First-principles data

With r2SCAN meta-GGA, we obtain for Pd2AlSn in P21/c ((2,2) superlattice) an average distance between Sn and its 6 nearest neighbours of 2.745 Å and an average distance between Al and its 6 nearest neighbours of 2.553 Å.
Calculations on A15 Ti3Pd with WC yield an average DOS within approximately ±0.4 eV of the Fermi level of 1.367 states/eV per atom.
Calculations on CuCd5 in P4/mmm with GGA-PBEsol yield an enthalpy of formation of 0.04 eV per atom.
Calculations on Sc4As2BiSb in R-3m ((2,2) superlattice) with r2SCAN meta-GGA yield a mean atomic volume of 23.3 Å^3/atom.
With PET-OMat-S (machine-learned potential), we obtain for Hf2ZnN in Cmcm a mean atomic volume of 15.1 Å^3/atom.
With LAK, we obtain for ZrTiTaVN2 in Pmm2 ((1,1) superlattice) an average DOS within approximately ±0.4 eV of the Fermi level of 0.463 states/eV per atom.
Calculations on YNi2Ge2 in P4/nmm with HSE06 hybrid DFT yield an average DOS within approximately ±0.4 eV of the Fermi level of 0.372 states/eV per atom.
Calculations on Mg4RhNiAuAg in R3m ((1,1) superlattice) with r2SCAN meta-GGA yield a density ρ of 7.378 g/cm³, a mean NN distance of 2.669 Å, an a of 4.463 Å, a cell length c of 22.07 Å, an average distance between Au and its 14 nearest neighbours of 2.950 Å and an average distance between Ni and its 14 nearest neighbours of 2.898 Å.
Calculations on SnWO4 in I41md with GGA-PBEsol yield a refractive index at 589 nm of 0.945, a refractive index at 193 nm of 1.531 and a k at 193 nm of 0.972.
Calculations on TiMnCo4Sn2 in P4/nmm ((2,2) superlattice) with PBEsol+DMFT yield a maximum long-time d-shell magnetic moment in the paramagnetic phase of 3.552 Bohr magnetons and a maximum short-time (τ = 0) d-shell moment of 3.703 Bohr magnetons.
Calculations on ErIrGe3 in I4mm with MACE-MPA-0 (machine-learned potential) yield an elastic tensor component C44 of 22.75 GPa, a highest Γ-point phonon frequency of the simulation cell of 259.4 1/cm, an isotropic Poisson ratio (VRH) of 0.385, a polycrystalline longitudinal sound velocity of 3.896 km s⁻¹, a S-wave velocity of the polycrystalline material of 1.686 km s⁻¹ and a θ_D from elastic constants of 211.6 K.
Calculations on Ca2ZrSiO6 in P4/mmm ((1,1) superlattice) with SOGGA11-X yield a calculated band-gap energy of 7.47 eV.
Calculations on Zr8NiPtAl2 in P422 with HSE06 hybrid DFT yield an enthalpy of formation of -0.45 eV per atom.
With DFT-LDA, we obtain for Sc4Ir2CoNi in R-3m ((1,1) superlattice) an average DOS within approximately ±0.4 eV of the Fermi level of 0.516 states/eV per atom.
With TPSS, we obtain for Zr2NbVC2N2 in Pmm2 ((1,1) superlattice) (remark: doubtful: it includes the strain energy of another functional's geometry) an enthalpy of formation of -1.03 eV per atom.
Calculations on a two-dimensional (2D) nanosheet of MgSnSi2O6 (2L, parallel, top-layer Sn over bottom-layer Si) with HSE12 (remark: doubtful) yield an electron affinity of 0.64 eV.
With r2SCAN meta-GGA, we obtain for ZrCu in Cmmm a calculated band-gap energy of 0.00 eV.
With GGA-PBEsol, we obtain for La2AgAuO4 in P-1 ((1,1) superlattice) (remark: doubtful) a harmonic mean of the directional hole effective masses of 0.751 m_0.
Calculations on Ba2BiSbO6 in Cm ((2,2) superlattice) with GGA-PBEsol yield an enthalpy of formation of -2.12 eV per atom.
Calculations on Co2LiGe in Fm-3m with WC (remark: doubtful: the average over energy may be far from the value at the Fermi level itself, and can even change the other way) yield an average DOS within approximately ±0.4 eV of the Fermi level of 0.879 states/eV per atom.
Calculations on Mn2CoIrPt4 in P4/mmm ((1,1) superlattice) with r2SCAN meta-GGA (remark: doubtful: the cell isn't fully relaxed) yield a mean atomic volume of 14.3 Å^3/atom.
Calculations on Mn2CoIn in F-43m with GGA-PBEsol (remark: not the ground state) yield a mean atomic volume of 13.9 Å^3/atom.
With r2SCAN meta-GGA, we obtain for TiPtSi2 in Cmcm a mean atomic volume of 15.4 Å^3/atom.
Calculations on KNaNb2O6 in P4mm ((2,2) superlattice) with r2SCAN+rVV10 yield a reflectance (589 nm) of 17.06 %, a refractive index at 589 nm of 2.407, a k at 589 nm of 0.000, a refractive index at 193 nm of 1.017 and a k at 193 nm of 1.268. In the lab, Na0.5K0.5NbO3 (alloy, Amm2) shows a refractive index of 2.247 (film, at 670 nm, in the basal plane, 298 K, waveguide refractometry).
With MACE-MPA-0 (machine-learned potential), we obtain for Mn3Ni in P-6m2 an elastic tensor component C44 of 59.74 GPa, a highest Γ-point phonon frequency of the simulation cell of 253.8 1/cm, an isotropic Poisson ratio (VRH) of 0.302, a polycrystalline longitudinal sound velocity of 5.640 km s⁻¹, a S-wave velocity of the polycrystalline material of 3.002 km s⁻¹ and a θ_D from elastic constants of 448.3 K.
Calculations on Cd4MgHgSe4Te2 in Pmn21 ((2,2) superlattice) with GGA-PBEsol yield a mean atomic volume of 29.9 Å^3/atom.
With HSE06 hybrid DFT, we obtain for Sc2Ag2Cu2InGa in P-4m2 ((3,3) superlattice) a calculated band-gap energy of 0.00 eV.
Calculations on Nb2Co2Ga in P4/mbm with r2SCAN meta-GGA yield an enthalpy of formation of -0.18 eV per atom.
With r2SCAN meta-GGA, we obtain for Ag2AuSn in P3m1 a mean atomic volume of 19.6 Å^3/atom.
With GGA-PBEsol, we obtain for Pt2Mg3Ag3 in R-3m (1 + 1 superlattice) a θ_D from elastic constants of 268.5 K.
Calculations on W2IrRh in Pmma (1 + 1 superlattice) with PET-OMat-S (machine-learned potential) yield a bulk modulus K of 295 GPa.
With GGA-PBEsol, we obtain for Rh2Ag in P-3m1 an average DOS within approximately ±0.4 eV of the Fermi level of 1.239 states/eV per atom, a Hill shear modulus of 91.14 GPa, a Young's modulus E in the Hill approximation of 239.3 GPa, an elastic tensor component C11 of 396.2 GPa, an elastic tensor component C12 of 149.9 GPa and an elastic tensor component C13 of 123.2 GPa.